HISS gives an O vacancy occupied by two H atoms in amorphous InGaZnO4 with a cooling rate of 270 K ps⁻¹ (mean across sites) (remark: a learned potential made the glass; not checked against measurements) an Ec − ε(2+/0) of -0.15 eV and a position of the +2/0 charge-state transition below the conduction band bottom, once each charge state has taken any downhill hop of -0.05 eV.

HSE06 predicts that substitutional Cl on the O site in amorphous In-Ga-O (In:Ga = 2:1) (O site originally coordinated by two Ga at 1.86 and 1.94 Å and one In at 2.26 Å) (remark: a learned potential made the glass; not checked against measurements; one site in one model; includes a lasting rearrangement of the glass) has an Ec − ε(1+/1-) of -1.12 eV.

HSE06 (relaxed in HSE06) predicts that N on O's site in amorphous In-Zn oxide (In:Zn = 1:3) (at an O site originally bonded to Zn at 1.95 Å, Zn at 1.99 Å, Zn at 2.04 Å, In at 2.08 Å) (remark: a learned potential made the glass; not checked against measurements, and a related check on crystals missed; one site in one model; may include the glass's own relaxation) has a donor ionization energy (1+/0) of 0.34 eV, an Ec − ε(0/1-) of 0.72 eV, an ε(1+/1-) − Ev of 1.60 eV, an ε(1+/0) − Ev of 1.79 eV and an acceptor ionization energy (0/1-) of 1.41 eV.

HSE06 predicts that the N_O defect in a-In-Ga-Zn-O with a cation ratio of In:Ga:Zn = 1:4:1 (site: O, original bonds: O–Ga 1.81 Å, O–Ga 1.93 Å, O–Ga 1.94 Å) (remark: a learned potential made the glass; not checked against measurements, and a related check on crystals missed; a single hole may be bound too weakly; one site in one model) has a donor ionization energy (1+/0) of 1.07 eV and an ε(1+/0) − Ev of 2.13 eV.